Simulation summary

Mn2Fe2Ni3 in Imm2 / MACE-MPA-0 (machine-learned potential) / shear modulus (Hill average): 87.38 GPa / Young's modulus (Hill average): 216.2 GPa / Poisson's ratio (Hill average): 0.237 / longitudinal speed of sound in a polycrystal: 5.500 km/s / transverse speed of sound in a polycrystal: 3.227 km/s / elastic Debye temperature: 475.4 K
HfRh4Ag2Si in P4/mmm, on the lattice of HfRh4Zn2Si / MACE-MPA-0 (machine-learned potential) / shear modulus (Hill average): 67.26 GPa / Young's modulus (Hill average): 187.0 GPa / elastic constant C11: 370.5 GPa / elastic constant C12: 206.7 GPa / elastic constant C13: 270.4 GPa / elastic constant C33: 323.6 GPa
Au in Cmcm / MACE-MPA-0 (machine-learned potential) (remark: doubtful) / shear modulus (Hill average): 23.01 GPa / Young's modulus (Hill average): 65.34 GPa / Poisson's ratio (Hill average): 0.420 / longitudinal speed of sound in a polycrystal: 3.039 km/s / transverse speed of sound in a polycrystal: 1.128 km/s / elastic Debye temperature: 145.2 K; vs measured: Au (Fm-3m): shear modulus = 27 GPa (polycrystal, pure, annealed); Au (fcc, Fm-3m): Young's modulus = 80 GPa (293 K), Poisson's ratio = 0.42, transverse speed of sound = 1190 m/s, Debye temperature = 165 K (0 K, calorimetric); Au (phase not stated): longitudinal speed of sound = 3.24 km/s (hard drawn, isotropic)
AgCu4Mg3Zn in Fmm2 / PET-MAD-S 1.6 (machine-learned potential) / shear modulus (Hill average): 28.85 GPa / Young's modulus (Hill average): 77.26 GPa / Poisson's ratio (Hill average): 0.339 / longitudinal speed of sound in a polycrystal: 4.353 km/s / transverse speed of sound in a polycrystal: 2.148 km/s / elastic Debye temperature: 292.6 K
Zr4RuRh in P4/mmm / PET-OMat-S (machine-learned potential) / shear modulus (Hill average): 53.46 GPa / Young's modulus (Hill average): 141.3 GPa / elastic constant C11: 223.2 GPa / elastic constant C12: 98.09 GPa / elastic constant C13: 91.07 GPa / elastic constant C33: 187.0 GPa
In6P4SbAs in C222 / DFT (PBEsol) / shear modulus (Hill average): 27.83 GPa / Young's modulus (Hill average): 72.19 GPa / Poisson's ratio (Hill average): 0.297 / Vickers hardness (empirical estimate): 4.203 GPa / longitudinal speed of sound in a polycrystal: 4.333 km/s / transverse speed of sound in a polycrystal: 2.329 km/s
C2H4N2NiO4 in P21/c / rVV10 (remark: not the ground state) / shear modulus (Hill average): 9.19 GPa / Young's modulus (Hill average): 24.31 GPa / largest spin moment on one atom: 1.585 μB / Poisson's ratio (Hill average): 0.322
FeIr2Al4 in I4/mmm / MACE-MPA-0 (machine-learned potential) / shear modulus (Hill average): 91.91 GPa / Young's modulus (Hill average): 235.1 GPa / elastic constant C11: 264.3 GPa / elastic constant C12: 138.4 GPa / elastic constant C13: 119.3 GPa / elastic constant C33: 315.1 GPa
NaLiZnS2 in Cm, same cell size and shape as NaLiMnS2 / PET-OMat-S (machine-learned potential) / shear modulus (Hill average): 20.31 GPa / Young's modulus (Hill average): 50.63 GPa / Poisson's ratio (Hill average): 0.247 / longitudinal speed of sound in a polycrystal: 4.705 km/s / transverse speed of sound in a polycrystal: 2.729 km/s / elastic Debye temperature: 335.4 K
CoNi3Cu4 in R3m / EAM (force field) / shear modulus (Hill average): 69.51 GPa / Young's modulus (Hill average): 179.1 GPa / elastic constant C11: 261.5 GPa / elastic constant C12: 96.31 GPa / elastic constant C13: 71.40 GPa / elastic constant C33: 270.1 GPa
TeAsBr in C2/m / r2SCAN+D3(BJ) / shear modulus (Hill average): 9.60 GPa / Young's modulus (Hill average): 25.48 GPa / Poisson's ratio (Hill average): 0.327
Ba4CaTe5 in R-3m / PET-OMat-S (machine-learned potential) / shear modulus (Hill average): 16.80 GPa / Young's modulus (Hill average): 42.33 GPa / elastic constant C11: 49.52 GPa / elastic constant C12: 16.51 GPa / elastic constant C13: 21.55 GPa / elastic constant C33: 46.32 GPa
YOs2 in Fd-3m / PET-OMat-S (machine-learned potential) / shear modulus (Hill average): 27.69 GPa / Young's modulus (Hill average): 79.50 GPa / elastic constant C11: 223.4 GPa / elastic constant C12: 195.8 GPa / elastic constant C44: 44.05 GPa / Poisson's ratio (Hill average): 0.435
Cd2SeTe in P3m1 / PET-MAD-S 1.6+D3(BJ) (machine-learned potential) / shear modulus (Hill average): 9.10 GPa / Young's modulus (Hill average): 25.52 GPa / energy relative to the Pmn21 structure: 11.20 meV/atom / Poisson's ratio (Hill average): 0.402 / longitudinal speed of sound in a polycrystal: 3.117 km/s / transverse speed of sound in a polycrystal: 1.264 km/s
HfHgGa2 in P4/mmm / MACE-MPA-0 (machine-learned potential) / shear modulus (Hill average): 39.03 GPa / Young's modulus (Hill average): 103.5 GPa / elastic constant C11: 130.2 GPa / elastic constant C12: 76.98 GPa / elastic constant C13: 82.11 GPa / elastic constant C33: 147.8 GPa
Mg7S5Se2 in R-3m / PET-OMat-S (machine-learned potential) / shear modulus (Hill average): 47.62 GPa / Young's modulus (Hill average): 116.4 GPa / elastic constant C11: 134.9 GPa / elastic constant C12: 39.26 GPa / elastic constant C13: 36.59 GPa / elastic constant C33: 133.5 GPa